First-principles data

| Compound | Symmetry | Theory | Remark | Direction-averaged hole mass mh (harmonic mean) [mₑ] |
|---|---|---|---|---|
| Cs2KLa3Te3Se3 | P1 | r²SCAN+D3(BJ)-ATM | - | 0.709 |
| Na2ScCl5 | P4/mmm | SCAN+rVV10 | doubtful | 1.330 |